DFT results

Q: What does r²SCAN shifted to the HSE06 gap give for Na₂Ca₃US₆ in C2/m, monoclinic?
A: The long-wavelength limit of the optical refractive index n_∞ is 2.08, the ion-clamped dielectric constant is 4.34, the RI at 589 nm is 2.15, the long-wavelength birefringence is 0.046, the optical birefringence at 589 nm is 0.056 and the Abbe value is 21.

Task: estimate the r²SCAN+rVV10 result for C16H13ClO2S in P-1.
Answer: shortest C–H distance 1.08 Å, shortest C–O distance 1.37 Å, C–C nearest-neighbor distance 1.38 Å, shortest O–S distance 1.50 Å and shortest C–Cl distance 1.74 Å

Task: estimate the DFT (r2SCAN) result for Y₃Ni₂RhIn₃ in P-62m, hexagonal.
Answer: wavelength at the reflectance minimum 620 nm and reflectivity at the dip wavelength 47 %

Task: estimate the r²SCAN+rVV10 result for Ba₈Rh₂Pt in C2/m, monoclinic.
Answer: shortest Ba–Rh distance 2.68 Å and shortest Ba–Pt distance 3.02 Å

Task: estimate the DFT (r2SCAN) result for Rb₄PdSi₂O₇ in P-1, triclinic.
Answer: n(O 2p) per atom summed over filled states 5.2 and oxygen 2p band centre (filled states only, valence band top at zero) -2.94 eV

Task: estimate the DFT (r2SCAN) result for CaSc₂Mg in P4mm, tetragonal.
Answer: average partial charge on calcium by Bader partitioning 1.11 e and average partial charge on magnesium by Bader partitioning -0.88 e

Q: What does DFT (r2SCAN) give for LaRh₃Zn₂ in P6/mmm, hexagonal?
A: The average Bader volume per La atom is 21.1 Å3, the average Bader volume per Rh atom is 19.1 Å3 and the average Bader volume per Zn atom is 12.5 Å3.

Task: estimate the DFT (r2SCAN) result for Ba4In3 in C2/c.
Answer: ρλ figure of merit along the worst transport axis 67.3 ×10⁻¹⁶ Ω m²

Q: What does DFT (r2SCAN) give for Er₃Pd₈Sb₄ in Fm-3m, cubic?
A: The bulk modulus is 129 GPa.

Task: estimate the DFT (r2SCAN) result for La₅Si₃N in I4/mcm, tetragonal.
Answer: normalized volume derivative of the magnetic moment, (V/M)(dM/dV) 1.23 and bulk modulus under hydrostatic loading 55.1 GPa

Task: estimate the r²SCAN shifted to the HSE06 gap result for FrNd(SO₄)₂ in P-3, trigonal.
Answer: refractive index at 589 nm (E ⊥ c) 1.57 and refractive index at 589 nm for light polarized along c 1.58

Q: What does hybrid DFT (HSE06) give for CrSnSbO₆ in P4₂nm, tetragonal?
A: The maximum absolute local magnetic moment on Cr (atomic-sphere integration) is 2.48 Bohr magnetons.

Q: What does r²SCAN+rVV10 give for Rb(N₂)(N₃) in Pmmn, orthorhombic?
A: The average Bader volume per Rb atom is 26.9 Å3 and the average Bader volume per N atom is 16.2 Å3.

Q: What does r²SCAN+rVV10 give for C18H16N2O2 in P-1?
A: The volume per atom is 9.2 Å³/atom.

Task: estimate the DFT (r2SCAN) result for TaAgAu₄ in P4/mmm, tetragonal.
Answer: real part of the relative permittivity at 633 nm -15 and imaginary part of the relative permittivity at 633 nm 14

Q: What does DFT (r2SCAN) give for PtIn₇GeO₈ in F-43m, cubic?
A: The real part of the relative permittivity at 633 nm is 12 and the imaginary part of the relative permittivity at 633 nm is 4.4.